harmonic transition-state theory on rev-vdW-DF2 gives the bond-breaking step MoOI$_3$* → MoOI$_2$* + I* on silicon-precovered molybdenum (110), 14.3 Si nm⁻² (1.12 nm² cell) (remark: this method missed its lab check on clean surfaces' barriers) a log10 of the forward rate constant in s⁻¹ (200 °C) of 7.6, a log10 of the forward rate constant in s⁻¹ (300 °C) of 8.4 and a log10 of the forward rate constant in s⁻¹ (400 °C) of 8.9.
a collision-limit estimate on r2SCAN-D4//PBE0-D3(BJ) predicts that the gas-phase reaction MgCl(OMe) → MgCl + OMe (remark: not checked against measurements) has a log10 of an upper bound on the high-pressure rate constant in s⁻¹ (200 °C) of -22.1, a log10 of an upper bound on the high-pressure rate constant in s⁻¹ (300 °C) of -15.1 and a log10 of an upper bound on the high-pressure rate constant in s⁻¹ (400 °C) of -10.2.
r2SCAN meta-GGA predicts that an O atom (neighbours Ga at 1.85 Å (which has 3 O), Ga at 1.87 Å (4 O), In at 2.13 Å (5 O); 3.13 Å from the defect) at an O vacancy holding one H (charge 0; as H on metal; the missing O was bonded to 2 Ga and 1 Zn; nearest metals Ga at 1.7 Å, Ga at 1.8 Å, Zn at 2.0 Å, Ga at 3.5 Å and Zn at 3.6 Å) in a-In–Ga–Zn–O with cation ratio In:Ga:Zn = 1:3:2 (remark: not checked against measurements; a learned potential made the glass; this form is never the stable one in HSE06) has an isotropic ¹⁷O hyperfine coupling of -56.2 MHz, a principal ¹⁷O hyperfine value (smallest in size) of -44.6 MHz, a principal ¹⁷O hyperfine value (middle in size) of -45.2 MHz and a principal ¹⁷O hyperfine value (largest in size) of -78.7 MHz.
ωB97M-V//ωB97X-D3(BJ) gives the gas-phase dissociation MoO2Cl2(OMe2)⁻ (in loosely held pieces) → MoOCl2(OMe2) + O⁻ (remark: not checked against measurements) a dissociation energy at 0 K of 6.43 eV.
PBE0-D3(BJ)//ωB97X-D3(BJ) gives the gas-phase ion-pair formation e⁻ + Ti(MeCp)Br3 → Ti(MeCp)Br2⁺ + Br⁻ + e⁻ (remark: not checked against measurements) a thermochemical threshold energy at 0 K of 7.19 eV.
r2SCAN on HSE06 geometries gives a F$_{\mathrm{i}}$-C$_{\mathrm{O}}$ pair in monoclinic HfO$_2$ [P2$_1$/c, monoclinic] (charge 0, spin 1/2, on the O site with 3 Hf at a mean 2.08 Å, about C1 symmetry, nucleus: O with 4 Hf at 2.11 to 2.26 Å, 2.95 Å from the atom with the most spin) (remark: a lower, rearranged state exists; in a test radical the isotropic part was over 25% off the all-electron value) an isotropic ¹⁷O hyperfine coupling a of -12.6 MHz and an axial ¹⁷O hyperfine coupling b (A∥ = a + 2b) of -2.84 MHz.
HSE06 ΔSCF on r2SCAN+rVV10 geometries gives a Zr atom (bonded to 4 N, and to O of the surface) of intact adsorbed Zr(NEtMe)4 on hydroxylated α-Al$_2$O$_3$ (0001) facet with bridge-bonded OH at a surface concentration of 15.3/nm² (coverage 0.73 per nm²) (remark: not checked against measurements; less sure for a transition metal in a compound) a core-level Zr 3d5/2 binding-energy shift (relative to Zr bonded to 4 N in gaseous Zr(NEtMe)4) of -0.36 eV.
binary-encounter-Bethe (BEB) theory on Hartree-Fock orbitals with an ωB97M-V threshold gives gaseous SiBr3I (name: tribromoiodosilane) (remark: not checked against measurements) an electron-impact ionization rate coefficient (Maxwellian electrons, kT = 2 eV) of 6.1e-16 m³/s, an electron-impact ionization rate coefficient (Maxwellian electrons, kT = 3 eV) of 5e-15 m³/s, an electron-impact ionization rate coefficient (Maxwellian electrons, kT = 5 eV) of 3.2e-14 m³/s and an electron-impact ionization rate coefficient (Maxwellian electrons, kT = 10 eV) of 1.5e-13 m³/s.
r2SCAN meta-GGA gives non-defect O atom near the interface of a-InGaZn$_4$O$_7$ with an a-HfO$_2$ overlayer (2.7 Å into the amorphous InGaZn4O7 from interface 1, total charge +1, reaction: O-H → H on another O, sought towards the channel's middle) (remark: one path at one site in one model; not checked against measurements) a forward barrier of 0.37 eV, a reverse barrier of 0.33 eV and a reaction energy (final less initial state) of 0.05 eV.
rev-vdW-DF2 predicts that the (111) surface of NiSi [Pnma] (outer planes as cut: Ni/Ni/Si/Ni at depths of 0.0/0.3/1.0/1.2 Å, axes: 5.2 × 3.4 × 5.6 Å) (remark: not checked against measurements) has a surface energy (at mid-range chemical potentials) of 2.16 J/m2, a surface energy (Si-poor limit) of 2.08 J/m2 and a surface energy (Si-rich limit) of 2.23 J/m2.
r2SCAN meta-GGA gives Mg at the coincidence interface of Cu(111) with bcc Ta(110) (one solute atom per 0.78 nm², matched at 14:10 surface cells, rotated by 10.2°, Ta strained by 3.1% and -2.7%) (remark: this method missed its lab check; an idealized interface, with no sites tried inside the Ta; the conductor would break within itself first) a Rice-Wang change in the work of separation per solute atom (negative if embrittling) (solute on the Ta fracture surface) of -0.21 eV and a change in the work of separation per area (solute on the Ta fracture surface) of -0.04 J/m².
HISS gives silicon dangling bond with two Si neighbors and one O neighbor, near the interface between Si(001) and Al$_2$O$_3$ (0.6 Å into the Si from interface 2, the lower (001) face of Si against Al2O3, total charge +1, reaction: Si-H → bare Si + H in a nearby bond) (remark: one path at one site in one model; the same calculation in HSE06 missed its lab check) an energy of the transition state relative to the neutral passivated site alone and a hole at the valence edge of Si of 2.33 eV and an energy of the final state relative to the neutral passivated site alone and a hole at the valence edge of Si of 1.60 eV.